Computed values

With optB88-vdW, we obtain for AuCuSn8 (C222) (-2% uniaxial strain parallel to [100]) an energy difference ΔE with respect to the unstrained lattice of 1.915 meV/atom and a tension-positive uniaxial stress of -1.187 GPa. With MACE-MPA-0 (machine-learned potential), we obtain for YSc2InN4 (P4mm) (under 2.5 GPa) a mean atomic volume of 12.6 Å3/atom. With DFT (PBEsol), we obtain for BaFeF4 (Cmc2_1) a net magnetization of 0.67 μB/atom. With DFT (PBE), we obtain for Al6As (R-3m) a density of 2.222 g/cm3, a mean NN distance of 2.501 Å, a lattice constant a of 8.277 Å, a lattice constant c of 17.90 Å and an average nearest-neighbor distance at the 6-coordinate Al site of 2.665 Å. Calculations on a two-dimensional crystal of MoReS4 (under an in-plane biaxial strain of +2.4%) with DFT (PBEsol) yield an E_vac − EF of 4.45 eV. Calculations on a two-dimensional crystal of SnSe (under an in-plane biaxial strain of +1.5%) with DFT (PBEsol) yield an ionization potential (IP) of 4.41 eV. Calculations on zinc-blende SiSn with PW91 yield a bulk modulus K of 59 GPa. With DFT (PBE), we obtain for Ge2STe (P4/mmm) a lattice constant a of 4.068 Å, a lattice constant c of 5.756 Å, a density of 5.316 g/cm3 and a mean NN distance of 2.876 Å. With DFT-LDA, we obtain for Ga4AlN5 (I-4m2) a mean atomic volume of 11.0 Å3/atom. With vdW-DF-cx, we obtain for In2AlAs3 (P-3m1) a mean atomic volume of 22.0 Å3/atom. With DFT (PBEsol), we obtain for InAlO3 (Pm-3m) (under 6 GPa) a density of states N(E) averaged over approximately EF ± 0.2 eV of 0.240 states/eV per atom. Calculations on Li2TiTeO6 (R3) with r2SCAN meta-GGA yield a mean atomic volume of 9.8 Å3/atom.